At the DFT (r2SCAN) level, BaCo$_2$Ge$_2$ [I4/mmm, #139] shows a volume of 19.6 Å³ per atom.

At the VASP (PBEsol) level, antimony-doped ZnTe (10^19.8 cm⁻³) codoped with sulfur (10^17.5 cm⁻³) and grown at T = 1000 °C with anion share 0.2 shows a log10 of the holes per cm³ of 19.80, a log10 of the compensating charge per cm³ of 15.47, a log10 of the solubility per cm³ of 19.87 and a supersaturation of -0.0375 eV.

According to VASP (HSE06 single points, Freysoldt), a monovacancy in HfO$_2$ (CN = 4 site, Δμ(O) = −4 eV) has a relaxation energy of the first electron of 1.39 eV, an optical depth of the first electron of 3.81 eV and a binding energy of 0.000 eV.

According to VASP (HSE06 on PBE+U geometries), the (Li, O) defect pair in the Ga$_{18}$In$_{18}$N$_{36}$ layer (d = 10 nm) has a level above the valence edge of 0.7201 eV, a barrier to electron capture of 0.0474 eV and a log10 of the SRH lifetime of -9.04 s.